crystal & system & theory & remark & result \\
\hline
one K atom on free-standing monolayer 1H-TaS2 with O in place of one S of the upper face & where it lands from below & rev-vdW-DF2 & the same calculation in r2SCAN+rVV10 missed its lab check & out-of-plane position relative to the sheet centre plane -3.95 Å \\
an extra Ba atom in organosilicate glass (SiCOH) with two methyl groups to three Si & charge +2, mean over cells & HSE06 on r2SCAN geometries & not checked against measurements; the glass is a bond-switching model; a saddle is unconfirmed & diffusion barrier for 10 Å of travel starting at the global-minimum site 1.70 eV \\
electron-induced loss of a singly charged fluorine cation from gas-phase CFBrI$_{2}$ leaving neutral CBrI$_{2}$ and 2 free electrons & - & B2GP-PLYP-D3(BJ)//ωB97X-D3(BJ) & this method's mean absolute error is over its lab check's limit & E$_{th}$ (thermochemical, 0 K) 21.56 eV \\
aqueous-phase Si–C scission by OH⁻ in the SiF$_{3}$-CH(SiH$_{3}$)$_{2}$ cluster model of SiC or SiCO & 3 further explicit waters, etchant at 1 mol/L, associative path & PBE0-D3(BJ)/SMD//B3LYP-D4 & this method missed its lab check; in ωB97M-V/SMD it lies below a neighboring minimum, so is no barrier from that side & Gibbs free energy of TS3 (4 H transfers) relative to the separated reactants at 25 °C 38.5 kJ/mol \\
amorphous Si3N4 with 4.3 NH2 and 4.3 NH per nm² & reaction N-H* + MoO2Cl2 → N-MoO2Cl* + HCl at a full inhibitor layer of hexafluoroacetylacetone (enol) (bound by Hhfac + NH2* → C5HO2F6* + NH3; 1.7 per nm²), less one molecule per cell,, 1.16 nm² cell, gas at 10 Pa & transition-state theory on HSE06-D3(BJ)//r2SCAN+rVV10 & not checked against measurements; from a constrained structure, not a true saddle; its edge-sharing tetrahedra may be unusually reactive; one patch of a glass that a learned potential made; the slab has a lower form; with estimated vibrations & log10 of the net turnover frequency in s⁻¹ at 250 °C, neglecting competing reactions 2.1; log10 of the net turnover frequency in s⁻¹ at 400 °C, neglecting competing reactions 1.6; log10 of the net turnover frequency in s⁻¹ at 550 °C, neglecting competing reactions 1.3 \\
first transition state in the aqueous cleavage of the Si-N bond of Si(OSi(OH)3)(OH)2-NHSiH3 (a cluster model of nitride with silica on it) by HF with H3O⁺ & 3 further explicit waters, etchant at 1 mol/L, its parts already together, associative path; at this point: Si-F forms & ωB97M-V/SMD//B3LYP-D4 & - & Wiberg index of the scissile Si–N bond to the leaving group 0.51; charge of the central Si in Knizia's intrinsic atomic orbital scheme 1.91 e; leaving-nitrogen IAO charge -0.94 e; Wiberg index of the developing Si···F bond 0.17 \\
polar orthorhombic (Pca21) ZrO2 with In on 6.25% of the cation sites and compensating vacancies on 1.56% of the O sites & (001) film at -2% biaxial strain, one quasi-random Zr30In2O63 cell & r2SCAN+rVV10 & - & average AIM (Bader) charge of In 2.01 e; average AIM (Bader) charge of Zr 2.68 e; average AIM (Bader) charge of O -1.34 e \\
BHCl2 adsorbed on Ni(111) & - & RPBE//rev-vdW-DF2 & the same calculation in rev-vdW-DF2 missed its lab check on binding energies & Gibbs free energy change on adsorption (harmonic) at 200 °C and 10 Pa 0.81 eV; Gibbs free energy change on adsorption (harmonic) at 300 °C and 10 Pa 1.07 eV; Gibbs free energy change on adsorption (harmonic) at 400 °C and 10 Pa 1.32 eV \\
trigonal BaSi$_{2}$ & r2SCAN structure & DFT-HSE06 & - & Fermi velocity averaged over the Fermi surface 7.23 ×10⁵ m/s \\
*Al(CH$_{3}$)ClF → *Al(CH$_{3}$)F + *Cl on Al$_{3}$Ti(110) (Al-terminated) & - & rev-vdW-DF2 & this method puts whole depositions too far uphill & Δ$_{r}$E for separately adsorbed species 0.25 eV \\
short-circuited Hf(0001)/wurtzite AlN(0001)/Hf(0001) capacitor & 8 cation planes thick, hcp Hf strained to fit the film, single domain & r2SCAN+rVV10 & not checked against measurements; an interface reacted & out-of-plane internal field E$_{int}$ in the film (positive if parallel to the polarization) 2.4 MV/cm \\
rutile SnO$_{2}$ & V$_{O}$, in its lowest form at each charge & DFT-HSE06 & the supercell may bias an open shell's anisotropy; a charge isn't stable at this strain; not checked against measurements & thermodynamic transition level ε(+1/0) relative to the valence band maximum under -2% biaxial strain in the (001) plane 2.449 eV \\